Computed values

[LDA] YAu2In [I4/mmm]: N(E) within ~0.4 eV of EF = 0.408 states/eV per atom
[LDA] BaMgAl2Ga [F222]: N(E) within ~0.4 eV of EF = 0.355 states/eV per atom, formation energy referenced to the I-4m2 phases of BaMgGa3 and BaMgAl3 = 28.25 meV/atom
[PBEsol] Ag2In4Ni2Bi3Sb [C2]: N(E) within ~0.4 eV of EF = 0.463 states/eV per atom
[r2SCAN-L] Ti3NbAl4 [Pm]: N(E) within ~0.4 eV of EF = 0.649 states/eV per atom, formation energy referenced to the Pnma phases of TiAl and NbAl = -5.999 meV/atom
[r2SCAN+SOC] Ba2SrCu3O6 [C2/m], ε_biax = +1.6% in the (100) plane (remark: doubtful: the average over energy may be far from the value at the Fermi level itself, and can even change the other way): N(E) within ~0.4 eV of EF = 0.212 states/eV per atom
[SCAN] WAlO4 [P21/c]: N(E) within ~0.4 eV of EF = 0.458 states/eV per atom
[rVV10] La2PtSi2Ge [Pmm2]: N(E) within ~0.4 eV of EF = 0.518 states/eV per atom
[AM05] Hf2TiZr6Ag3 [Cmmm]: N(E) within ~0.4 eV of EF = 0.895 states/eV per atom
[PBEsol] Ta2Nb3VC6 [P3m1]: N(E) within ~0.4 eV of EF = 0.381 states/eV per atom, G_VRH = 217.2 GPa, Young's modulus (Voigt–Reuss–Hill average) = 533.1 GPa, elastic stiffness constant C11 = 602.7 GPa, elastic stiffness constant C12 = 166.9 GPa, elastic stiffness constant C13 = 209.3 GPa
[HISS] FeCo2In3Ga [C2/m]: N(E) within ~0.4 eV of EF = 0.259 states/eV per atom, spin polarization ratio near the Fermi energy = -1.81 %, largest atomic spin magnetic moment = 2.974 Bohr magnetons
[HSE06] SnSi11 [P3m1], keeping the GeSi11 lattice: N(E) within ~0.4 eV of EF = 0.051 states/eV per atom
[rVV10] Re9CN2 [P-62m]: N(E) within ~0.4 eV of EF = 0.441 states/eV per atom
[vdW-DF] Hf2ZrSnSe2S6 [Cm]: N(E) within ~0.4 eV of EF = 0.178 states/eV per atom
[r2SCAN] Zr3Co4Ge4 [Immm], ε_biax = -0.8% in the (001) plane: N(E) within ~0.4 eV of EF = 0.664 states/eV per atom, strain energy Es = 2.033 meV/atom, mean in-plane stress (negative in compression) = -2.916 GPa
[LDA] ordered Nb0.5Ta0.5Ru2 [Amm2]: N(E) within ~0.4 eV of EF = 0.847 states/eV per atom
[rVV10] TiTe2Se [P21/m]: N(E) within ~0.4 eV of EF = 0.328 states/eV per atom, G_VRH = 21.56 GPa, Young's modulus (Voigt–Reuss–Hill average) = 54.64 GPa, highest phonon frequency at q = 0 for the cell used in the calculation = 259.4 cm-1, formation energy referenced to the P21/m phases of TiSe3 and TiTe3 = -15.98 meV/atom, Poisson's ratio νH in the Hill approximation = 0.267
[HSE06] MgCdSc8Zr2 [I4/mmm], +0.8% biaxial strain in the (110) plane: N(E) within ~0.4 eV of EF = 1.043 states/eV per atom, strain energy Es = 1.329 meV/atom, mean in-plane stress (negative in compression) = 1.071 GPa
[LDA (VWN)] CrAl5 [P6322]: N(E) within ~0.4 eV of EF = 0.297 states/eV per atom
[MS-PBEl] NbNi [P4/nmm]: N(E) within ~0.4 eV of EF = 0.687 states/eV per atom
[PBEsol] PdPt2Te6 [R-3]: N(E) within ~0.4 eV of EF = 0.439 states/eV per atom, G_VRH = 36.07 GPa, Young's modulus (Voigt–Reuss–Hill average) = 91.92 GPa, highest phonon frequency at q = 0 for the cell used in the calculation = 180.8 cm-1, formation energy referenced to the P-3m1 phases of PdTe2 and PtTe2 = 2.136 meV/atom, Poisson's ratio νH in the Hill approximation = 0.274
[PBEsol] Fe8SbAs2P [Imm2]: N(E) within ~0.4 eV of EF = 0.962 states/eV per atom, spin polarization ratio near the Fermi energy = -49.35 %, highest phonon frequency at q = 0 for the cell used in the calculation = 388.5 cm-1, largest atomic spin magnetic moment = 2.436 Bohr magnetons, formation energy referenced to the Imma phases of Fe4SbAs and Fe4AsP = 35.26 meV/atom
[r2SCAN+SOC] anti-rutile dititanium nitride: N(E) within ~0.4 eV of EF = 0.468 states/eV per atom
[OFR2] Zr3C2S [P63/mmc]: N(E) within ~0.4 eV of EF = 0.221 states/eV per atom
[PBEsol] Lu2ZrN3 [P-3m1]: N(E) within ~0.4 eV of EF = 0.178 states/eV per atom, highest phonon frequency at q = 0 for the cell used in the calculation = 574.4 cm-1
[r2SCAN+rVV10] L11 PdAg: N(E) within ~0.4 eV of EF = 0.463 states/eV per atom
[r2SCAN+SOC] Zr6CN5 [P-3m1]: N(E) within ~0.4 eV of EF = 0.297 states/eV per atom
[r2SCAN] Co4Ni4AsP3 [I4mm], at 10 gigapascals: N(E) within ~0.4 eV of EF = 0.326 states/eV per atom
[rVV10] SbN2S2 [C2/m]: N(E) within ~0.4 eV of EF = 0.381 states/eV per atom
[HSE06+D3(BJ)] TaMo3Se7Te [P3m1], at 3 GPa: N(E) within ~0.4 eV of EF = 0.178 states/eV per atom
[HISS+SOC] Sc3GaN [Pm-3m]: N(E) within ~0.4 eV of EF = 0.369 states/eV per atom
[PBEsol] TiRh [Cmcm], keeping the VRh lattice: N(E) within ~0.4 eV of EF = 0.890 states/eV per atom
[r2SCAN] D022 TiAl3 [I4/mmm]: N(E) within ~0.4 eV of EF = 0.426 states/eV per atom, highest phonon frequency at q = 0 for the cell used in the calculation = 364.7 cm-1